Cd3Ba2Ge (R-3m, no. 166) was studied in r2SCAN meta-GGA, where its C33 equals 53.64 GPa, its C44 equals 19.90 GPa, its polycrystalline Poisson's ratio ν (Hill average) equals 0.289, its polycrystalline longitudinal elastic wave velocity vl equals 3.092 km/s, its aggregate shear-wave velocity VS equals 1.683 km/s and its Debye characteristic temperature from elastic data equals 183.0 K.

Within GGA-PBEsol, Sr2PdAgP2 (P-6m2) is found to have a C33 of 96.49 GPa, a C44 of 33.96 GPa, a directionally averaged bare plasma frequency of 3.684 eV, an intraband plasma frequency ωp (E ∥ ab) of 4.510 eV, a Drude plasma frequency for light polarized along c of 0.209 eV and a product of resistivity and electron mean free path, averaged over directions of 27.61 10⁻¹⁶ Ω m².

Within HSE06 hybrid DFT, HfMoN (P4/nmm) is found to have a C33 of 496.3 GPa, a C44 of 137.4 GPa, a polycrystalline Poisson's ratio ν (Hill average) of 0.245, a polycrystalline longitudinal elastic wave velocity vl of 6.402 km/s, an aggregate shear-wave velocity VS of 3.721 km/s and a Debye characteristic temperature from elastic data of 522.2 K.

Within GGA-PBEsol, In5PtBa (P4/mmm, no. 123) is found to have a C33 of 90.16 GPa, a C44 of 29.28 GPa, a polycrystalline Poisson's ratio ν (Hill average) of 0.262, a polycrystalline longitudinal elastic wave velocity vl of 3.431 km/s, an aggregate shear-wave velocity VS of 1.947 km/s and a Debye characteristic temperature from elastic data of 219.1 K.

Zr5S2Se6Te2 (P3m1, no. 156) was studied in r2SCAN+rVV10, where its C33 equals 37.03 GPa, its C44 equals 10.82 GPa and its polycrystalline Poisson's ratio ν (Hill average) equals 0.224.

Within GGA-PBEsol, GaAl2CuLa (I4mm, no. 107) is found to have a C33 of 138.2 GPa, a C44 of 72.12 GPa, a polycrystalline Poisson's ratio ν (Hill average) of 0.233, a polycrystalline longitudinal elastic wave velocity vl of 5.414 km/s, an aggregate shear-wave velocity VS of 3.194 km/s and a Debye characteristic temperature from elastic data of 395.8 K.

Within GGA-PBEsol, In4NiIr (P4/mmm, no. 123) is found to have a C33 of 162.6 GPa, a C44 of 36.35 GPa, a polycrystalline Poisson's ratio ν (Hill average) of 0.343, a polycrystalline longitudinal elastic wave velocity vl of 3.980 km/s, an aggregate shear-wave velocity VS of 1.945 km/s and a Debye characteristic temperature from elastic data of 238.9 K.

MnV3Zr2 (R-3m, no. 166) was studied in GGA-PBEsol, where its C33 equals 233.7 GPa, its C44 equals 38.25 GPa, its polycrystalline Poisson's ratio ν (Hill average) equals 0.385, its polycrystalline longitudinal elastic wave velocity vl equals 5.665 km/s, its aggregate shear-wave velocity VS equals 2.452 km/s and its Debye characteristic temperature from elastic data equals 331.4 K.

Within GGA-PBEsol, AlInSc4 (P-6m2, no. 187) is found to have a C33 of 140.0 GPa, a C44 of 47.13 GPa, a directionally averaged bare plasma frequency of 2.930 eV, an intraband plasma frequency ωp (E ∥ ab) of 2.497 eV, a Drude plasma frequency for light polarized along c of 3.646 eV and a product of resistivity and electron mean free path, averaged over directions of 13.48 10⁻¹⁶ Ω m².

BaCa2Bi2 (P-3m1) was studied in PBEsol+D3(BJ), where its C33 equals 35.41 GPa, its C44 equals 25.99 GPa, its highest Γ-point phonon frequency of the simulation cell equals 180.5 cm-1, its polycrystalline Poisson's ratio ν (Hill average) equals 0.280, its polycrystalline longitudinal elastic wave velocity vl equals 3.105 km/s and its aggregate shear-wave velocity VS equals 1.716 km/s.

Within GGA-PBEsol, PdRh2MgB (P4/mmm, no. 123) is found to have a C33 of 347.3 GPa, a C44 of 52.43 GPa, a directionally averaged bare plasma frequency of 3.819 eV, an intraband plasma frequency ωp (E ∥ ab) of 3.911 eV, a Drude plasma frequency for light polarized along c of 3.627 eV and a product of resistivity and electron mean free path, averaged over directions of 10.50 10⁻¹⁶ Ω m².

Within GGA-PBEsol, Ti2Nb5 (R-3m) is found to have a C33 of 211.0 GPa, a C44 of 42.19 GPa, a polycrystalline Poisson's ratio ν (Hill average) of 0.389, a polycrystalline longitudinal elastic wave velocity vl of 5.266 km/s, an aggregate shear-wave velocity VS of 2.243 km/s and a Debye characteristic temperature from elastic data of 292.5 K.